- adsorbed layer of CH3O on Al-terminated NiAl(100), surface cell area 1.0 nm²: rev-vdW-DF2 (remark: not checked against measurements) mean formation energy per adsorbate (10.0 per nm², against CH4(g), H2O(g) and H2(g)) -0.40 eV, mean formation energy per adsorbate (11.0 per nm², against CH4(g), H2O(g) and H2(g)) -0.20 eV, mean formation energy per adsorbate (12.1 per nm², against CH4(g), H2O(g) and H2(g)) -0.02 eV
- adlayer of atomic Al on Al/Cu-terminated η2-CuAl(001) (axes b < c < a), surface cell area 1.23 nm²: r2SCAN+rVV10//rev-vdW-DF2 (remark: not checked against measurements) mean formation energy per adsorbate (12.2 per nm², against Al(s)) 0.02 eV, mean formation energy per adsorbate (14.6 per nm², against Al(s)) 0.04 eV, mean formation energy per adsorbate (17.0 per nm², against Al(s)) 0.06 eV
- an adlayer of Al(CH3) on Ir(100), 1.19 nm² cell: optB88-vdW//rev-vdW-DF2 (remark: not checked against measurements) mean formation energy per adsorbate (0.8 per nm², against Al(s), CH4(g) and H2(g)) -2.32 eV, mean formation energy per adsorbate (6.7 per nm², against Al(s), CH4(g) and H2(g)) -2.49 eV, mean formation energy per adsorbate (8.4 per nm², against Al(s), CH4(g) and H2(g)) -2.22 eV, mean formation energy per adsorbate (9.2 per nm², against Al(s), CH4(g) and H2(g)) -2.04 eV, mean formation energy per adsorbate (10.1 per nm², against Al(s), CH4(g) and H2(g)) -1.90 eV
- adlayer of CuCp on Al/Cu-terminated θ-CuAl2(101), surface cell area 1.41 nm²: r2SCAN+rVV10//rev-vdW-DF2 (remark: not checked against measurements; at best metastable in rev-vdW-DF2) mean formation energy per adsorbate (2.8 per nm², against Cu(s), CH4(g) and H2(g)) 5.91 eV
- an adlayer of NH on Rh(100), 1.16 nm² cell: optB88-vdW//rev-vdW-DF2 mean formation energy per adsorbate (0.9 per nm², against NH3(g) and H2(g)) -0.44 eV, mean formation energy per adsorbate (3.4 per nm², against NH3(g) and H2(g)) -0.42 eV, mean formation energy per adsorbate (5.2 per nm², against NH3(g) and H2(g)) -0.31 eV, mean formation energy per adsorbate (6.9 per nm², against NH3(g) and H2(g)) -0.26 eV